First-principles data

According to DFT-r2SCAN, ScZnGaSn (space group Pmmm) has an absorption of a small sphere in water (400 to 700 nm) of 12 μm²/μm³ and an absorption of a small sphere in water (700 to 1350 nm) of 4.3 μm²/μm³.

At the DFT-r2SCAN level, BaSrMg2Sn2 (space group P-3m1) shows a width of hyperbolic range of 0.00 eV and a mean interband ε2 from 800 to 2500 nm of 8.8.

At the DFT-r2SCAN level, orthorhombic ThPt (space group Cmcm, #63) shows an interband ε2 (0.5 eV) of 55, an interband ε2 (0.75 eV) of 34, an interband ε2 (1 eV) of 31, an interband ε2 (1.25 eV) of 25, an interband ε2 (1.5 eV) of 21 and an interband ε2 (2 eV) of 14.

At the r2SCAN+rVV10 level, rhombohedral Y₂N (space group R3̄m, #166) shows a plasma frequency of 2.36 eV, a rms Fermi velocity of 3.66 ×10⁵ m/s, a resistivity times mean free path of 33.5 ×10⁻¹⁶ Ω m², a lowest plasma frequency of 0.45 eV, a highest plasma frequency of 2.87 eV and a resistivity times mean free path along best axis of 22.7 ×10⁻¹⁶ Ω m².

According to DFT-r2SCAN, Cu2MgSe2 (space group P21) has a computed least direct gap of 0.51 eV.

At the r2SCAN shifted to the HSE06 gap level, rhombohedral Na₂TlAlF₆ (space group R3, #146) shows an onset of direct absorption at 1 per μm of 6.24 eV, a computed onset above band gap of 0.15 eV, an onset of direct absorption at 10 per μm of 6.57 eV, a direct absorption at 589 nm of 0.00 per μm and an efficiency of an ideal solar cell 0.5 μm thick by direct absorption of 0.0 %.

According to DFT-r2SCAN, Ti2NbPt3 (space group Imma) has a resistivity times mean free path along worst axis of 14.2 ×10⁻¹⁶ Ω m² and a spin polarisation of current of 8 %.

At the r2SCAN+rVV10 level, orthorhombic PuHgInSb (space group Pmmm, #47) shows a quadrupole coupling size (Sb) of 453 MHz and a highest NQR line (Sb) of 134 MHz.